Computed values

CrMnCoGa (F-43m) | r²SCAN | average Bader volume of Cr 11.9 Å3 | average Bader volume of Mn 12.0 Å3 | average Bader volume of Co 13.4 Å3 | average Bader volume of Ga 14.1 Å3
Ba₂AuZn₅ (Cmcm) | r²SCAN | average Bader volume of Ba 26.5 Å3 | average Bader volume of Au 33.4 Å3 | average Bader volume of Zn 20.5 Å3
MgHgSe₂ (P3m1) | r²SCAN+rVV10 | average Bader volume of Mg 7.0 Å3 | average Bader volume of Hg 26.6 Å3 | average Bader volume of Se 38.3 Å3
Y₅Sc₃Se₈ (R-3m) | r²SCAN | average Bader volume of Y 15.9 Å3 | average Bader volume of Sc 12.0 Å3 | average Bader volume of Se 30.7 Å3
YMnFeB₂ (I-4m2) | r²SCAN | average Bader volume of Y 13.8 Å3 | average Bader volume of Mn 10.8 Å3 | average Bader volume of Fe 11.4 Å3 | average Bader volume of B 12.8 Å3
ScMgIrPt (P4mm) | r²SCAN | average Bader volume of Sc 9.4 Å3 | average Bader volume of Mg 5.1 Å3 | average Bader volume of Ir 24.9 Å3 | average Bader volume of Pt 24.8 Å3
Ca₄Au₅Sn₃ (Cm) | r²SCAN | average Bader volume of Ca 14.2 Å3 | average Bader volume of Au 29.1 Å3 | average Bader volume of Sn 27.4 Å3
Eu5(PO4)3Cl (P63/m) | r²SCAN | average Bader volume of Eu 18.2 Å3 | average Bader volume of P 2.8 Å3 | average Bader volume of O 14.7 Å3 | average Bader volume of Cl 25.5 Å3
Rb₃Tl₂AgBr₆ (C2/m) | r²SCAN+rVV10 | average Bader volume of Rb 29.0 Å3 | average Bader volume of Tl 33.0 Å3 | average Bader volume of Ag 22.2 Å3 | average Bader volume of Br 41.0 Å3
Ba(BrO₃)₂·H₂O (C2/c) | r²SCAN | average Bader volume of Ba 23.6 Å3 | average Bader volume of H 1.9 Å3 | average Bader volume of Br 15.0 Å3 | average Bader volume of O 16.2 Å3
Cs₃Na₂HgF₉ (P-3m1) | r²SCAN | average Bader volume of Cs 32.7 Å3 | average Bader volume of Na 8.2 Å3 | average Bader volume of Hg 14.1 Å3 | average Bader volume of F 16.0 Å3
BaZnIn₂Sn (Imm2) | r²SCAN | average Bader volume of Ba 28.8 Å3 | average Bader volume of Zn 20.9 Å3 | average Bader volume of In 28.8 Å3 | average Bader volume of Sn 31.5 Å3
La₃Pd₇Au₂ (R-3m) | r²SCAN | average Bader volume of La 21.2 Å3 | average Bader volume of Pd 18.8 Å3 | average Bader volume of Au 20.5 Å3
MoZn₂Al (P4/mmm) | r²SCAN | average Bader volume of Mo 19.8 Å3 | average Bader volume of Zn 14.1 Å3 | average Bader volume of Al 9.1 Å3
Ag6ClF5 (C2/m) | r²SCAN | average Bader volume of Ag 17.5 Å3 | average Bader volume of Cl 20.9 Å3 | average Bader volume of F 11.9 Å3
LaYCu₂Ge₂ (P-3m1) | r²SCAN | average Bader volume of La 22.6 Å3 | average Bader volume of Y 15.4 Å3 | average Bader volume of Cu 17.4 Å3 | average Bader volume of Ge 25.1 Å3
BaAg2In6 (P4/mmm) | r²SCAN | average Bader volume of Ba 29.9 Å3 | average Bader volume of Ag 26.0 Å3 | average Bader volume of In 26.2 Å3
FeNi₂RhN (P4/mmm) | r²SCAN | average Bader volume of Fe 9.5 Å3 | average Bader volume of Ni 9.9 Å3 | average Bader volume of Rh 16.9 Å3 | average Bader volume of N 7.9 Å3
Zr₃Au₄Zn₄ (Immm) | r²SCAN | average Bader volume of Zr 14.8 Å3 | average Bader volume of Au 22.4 Å3 | average Bader volume of Zn 14.5 Å3
Rb₂KPuO₅ (Immm) | r²SCAN+U | average Bader volume of Rb 25.9 Å3 | average Bader volume of K 21.4 Å3 | average Bader volume of Pu 12.9 Å3 | average Bader volume of O 16.6 Å3
C₁₀H₁₆BrN₂S₄Sb (P-1) | r²SCAN+rVV10 | average Bader volume of N 10.8 Å3 | average Bader volume of H 6.5 Å3 | average Bader volume of Sb 24.3 Å3 | average Bader volume of C 8.4 Å3 | average Bader volume of S 28.3 Å3 | average Bader volume of Br 38.9 Å3
CaW2Si2C (P4/mmm) | r²SCAN | average Bader volume of Ca 12.8 Å3 | average Bader volume of W 16.2 Å3 | average Bader volume of Si 19.2 Å3 | average Bader volume of C 11.6 Å3
MgPd4Bi (C2/m) | r²SCAN | average Bader volume of Mg 5.5 Å3 | average Bader volume of Pd 18.7 Å3 | average Bader volume of Bi 20.7 Å3
Ba6Sn2Ge (P-62m) | r²SCAN | average Bader volume of Ba 34.4 Å3 | average Bader volume of Sn 60.7 Å3 | average Bader volume of Ge 53.3 Å3
Y₆ScMg₅ (Immm) | r²SCAN | average Bader volume of Y 24.2 Å3 | average Bader volume of Sc 43.9 Å3 | average Bader volume of Mg 29.4 Å3
CsSr₂UO₅ (Immm) | r²SCAN+U | average Bader volume of Cs 33.4 Å3 | average Bader volume of Sr 17.9 Å3 | average Bader volume of U 15.0 Å3 | average Bader volume of O 16.4 Å3
HfOs2 (P63/mmc) | r²SCAN | average Bader volume of Hf 13.0 Å3 | average Bader volume of Os 18.3 Å3
Hf2Zr3Rh2 (C2/m) | r²SCAN | average Bader volume of Hf 19.7 Å3 | average Bader volume of Zr 17.8 Å3 | average Bader volume of Rh 25.1 Å3
NaLiGaI₃ (P2₁/m) | r²SCAN+rVV10 | average Bader volume of Na 11.2 Å3 | average Bader volume of Li 4.0 Å3 | average Bader volume of Ga 24.9 Å3 | average Bader volume of I 53.9 Å3
Na₂Pb₂Ge₂O₇ (P-3) | r²SCAN | average Bader volume of Na 8.7 Å3 | average Bader volume of Pb 24.8 Å3 | average Bader volume of Ge 8.0 Å3 | average Bader volume of O 16.5 Å3
TbPdGe2 (Immm) | r²SCAN | average Bader volume of Tb 17.5 Å3 | average Bader volume of Pd 19.9 Å3 | average Bader volume of Ge 19.9 Å3
Ta₂PdAl₃ (P6₃/mmc) | r²SCAN | average Bader volume of Ta 18.1 Å3 | average Bader volume of Pd 25.0 Å3 | average Bader volume of Al 9.5 Å3